Simulation summary

With HSE06, we obtain for ScNbN2 [R-3m, rhombohedral] a calculated band gap of 0.00 eV.

With r²SCANh, we obtain for Mg16GeC7 [Fm-3m, cubic] a formation energy of 0.17 eV/atom.

Calculations on SrCu [P6_3/mmc, hexagonal] with rev-vdW-DF2 yield a volume of 30.5 Å³/atom.

With r²SCAN, we obtain for a (0001) slab of MgZrO3 [R-3, rhombohedral] (remark: about 1.3 eV more on a face of like energy) a semilocal ionisation energy of 6.06 eV and a semilocal electron affinity of 0.96 eV.